Computed values

crystal & space group & case & theory & remark & result \\
\hline
AlGaCo$_3$FeTiSc & R3m & - & DFT (r2SCAN) & - & bulk elastic modulus 136 GPa \\
Cu$_8$GeSi$_3$O$_{16}$ & P$\bar{4}$m2 & double counting: following, bands: r2scan, kelvin: 600 & r2SCAN+DMFT at 600 K, paramagnetic & - & maximum persistent local magnetic moment along one axis in the paramagnetic state (DMFT) 0.87 μ_B; max. local √⟨m_z²⟩ (DMFT) 0.94 μ_B \\
AlRuO4 & P2/c & - & DFT (r2SCAN) & - & net magnetization 0.00 μB per atom \\
Ruddlesden-Popper RuBa$_2$O$_4$ & - & - & DFT (r2SCAN) & the magnetic order is undecided & largest site-resolved magnetic moment 1.14 μ_B; saturation magnetic polarisation J$_s$ 0.22 T; magnitude of the spin polarisation P at the Fermi energy 92 %; energy of the lowest non-ferromagnetic order relative to the ferromagnetic state 2 meV per magnetic atom \\